First-principles data

At the r²SCAN level, a calcium-on-gallium substitution (CaGa) in zinc-blende GaAs shows a Q$_{Bader}$(Ca), q = +1 of 1.42 e, a Q$_{Bader}$(Ca), q = 0 of 1.39 e and a Q$_{Bader}$(Ca), q = -1 of 1.37 e.